Simulation summary

According to optB88-vdW//rev-vdW-DF2, the elementary step HCHO* ⟶ HCO* + H* on a Rh(111) surface precovered with hexafluoroacetylacetonate at 1.3 nm⁻² (1.57 nm² cell, hfac: hexafluoroacetylacetonate) (remark: not checked against measurements) has a surface reaction energy ΔE, each adsorbate in its own cell of -0.38 eV.